Computed values

SrGeIrO$_6$ (P$\bar{3}$1c)
functional: r2SCAN shifted to the HSE06 gap
n(0): 2.33
ε$_∞$: 5.43
refractive index at 589 nm: 3.03
Δn (long-wavelength limit): 0.363
birefringence (λ = 589 nm): 1.637
absorption threshold for vertical transitions at α = 1 μm⁻¹: 1.86 eV

Ag$_5$Zn$_7$ (C2/m)
functional: r²SCAN
imaginary dielectric function ε$_2$ (interband only) at 3 eV: 9.5
imaginary dielectric function ε$_2$ (interband only) at 5 eV: 3.0

NaPuCl$_4$ (P4/mmm)
functional: r2SCAN+U
Pu spin moment magnitude (with SOC): 4.63 μB
total spin moment (SOC included): 4.85 μB per formula unit

C$_5$H$_{12}$Br$_3$Cu$_2$N (P$\bar{1}$)
functional: r2SCAN+rVV10
conduction-band effective mass at 15° from [110]: 0.48 mₑ
electron effective mass at 20° from the normal to the bc plane: 0.65 mₑ
effective electron mass at 4° to the ab-plane normal: 1.8 mₑ

Tl$_2$Cd$_3$Br$_8$ (C2/m)
functional: r2SCAN+rVV10
average net Bader charge per Tl atom: 0.71 e
average net Bader charge per Cd atom: 1.09 e
average net Bader charge per Br atom: -0.59 e

La$_3$Rh$_4$Si$_4$ (I$\bar{4}$3m)
functional: r²SCAN
imaginary dielectric function ε$_2$ (interband only) at 3 eV: 13
imaginary dielectric function ε$_2$ (interband only) at 5 eV: 8.5

Sr$_2$MgPd$_4$Zn$_3$ (P$\bar{4}$m2)
functional: r²SCAN
average net Bader charge per Sr atom: 1.40 e
average net Bader charge per Mg atom: 1.47 e
average net Bader charge per Pd atom: -1.09 e
average net Bader charge per Zn atom: 0.03 e

C$_4$H$_6$ClLiO$_6$ (P$\bar{1}$)
functional: r2SCAN+rVV10
H 1s orbital occupancy per atom: 0.7
band center ε_1s − E$_{VBM}$ of occupied H states: -4.15 eV
C 2p orbital occupancy per atom: 2.7
band center ε_2p − E$_{VBM}$ of occupied C states: -3.83 eV
O 2p orbital occupancy per atom: 4.7
band center ε_2p − E$_{VBM}$ of occupied O states: -2.81 eV

Ba$_2$ThTiS$_6$ (C2/m)
functional: r2SCAN+rVV10
VB1–VB2 splitting: 0.27 eV

Ni$_5$AuAl$_4$ (P4/mmm)
functional: r²SCAN
unscreened free-carrier plasma energy ħω_p: 6.11 eV
smallest principal value of unscreened ħω_p: 5.67 eV
lowest plasmon frequency: 16.10 eV
−ε$_1$/ε$_2$ at 633 nm: 0.47
α$_s$ (opaque sample): 37 %
T$_{lum}$ (film thickness 10 nm): 38 %

C$_{12}$H$_8$O$_4$Pb (C2/c)
functional: r2SCAN+rVV10
elastic constant C$_{44}$: 6.4 GPa
elastic constant C$_{55}$: 11.4 GPa
elastic constant C$_{66}$: 18.2 GPa
elastic constant C$_{15}$: 12.2 GPa
elastic constant C$_{25}$: 8.0 GPa
elastic constant C$_{35}$: -4.3 GPa

Ba2CuAsP (Cmc21)
functional: r2SCAN+rVV10
unscreened free-carrier plasma energy ħω_p: 2.04 eV
smallest principal value of unscreened ħω_p: 0.63 eV
lowest plasmon frequency: 9.45 eV
α$_s$ (opaque sample): 67 %
T$_{lum}$ (film thickness 10 nm): 53 %
width of the hyperbolic frequency range: 0.44 eV